DFT results

ordered Ta1.5Nb1.5Sn (space group No. 25) was studied in r²SCAN, where its net spin moment equals 0.0 μB per atom.
Within Boltzmann equation in the hybrid HSE06, K2ZnV2O7 (space group No. 113) (temperature: 300) is found to have an orientation-averaged phonon thermal conductivity at 300 K calculated with the HSE06 hybrid functional of 0.93 W m⁻¹ K⁻¹, a lowest principal lattice thermal conductivity (LTC) at 300 K from an HSE06 phonon BTE calculation of 0.59 W m⁻¹ K⁻¹, a lattice thermal conductivity anisotropy ratio κ_max/κ_min at 300 K (BTE, HSE06) of 1.89, a HSE06-BTE average phonon linewidth normalized by frequency at 300 K of 5.96 % and a wave-like tunneling fraction of κ_L at 300 K from the Boltzmann transport equation with HSE06 of 39.66 %.